When the Li–Ag complex (Li_Zn–Ag_Zn) in B4 ZnO (charge -1, spin 1/2, about Cs symmetry, nucleus: Zn with 4 O at 1.94 to 1.99 Å, 3.0 Å from the atom with the most spin, mean of 2 alike) is calculated with PBEsol on HSE06 geometries, the quadrupole coupling eQVzz/h of ⁶⁷Zn is -9.26 MHz and the net spin on the atom (in its Voronoi cell) is 0.009 electrons.
We ran PBEsol on HSE06 geometries on the F–Zn complex (Fᵢ–Zn_Ga) in alpha-GaN (charge -1, spin 1/2, about Cs symmetry, nucleus: Zn with 3 N at 1.95 to 2.02 Å and 1 F at 1.96 Å, part of the defect, 2.91 Å from the atom with the most spin) and found that its quadrupole coupling eQVzz/h of ⁶⁷Zn is 49.5 MHz and its net spin on the atom (in its Voronoi cell) is 0.005 electrons.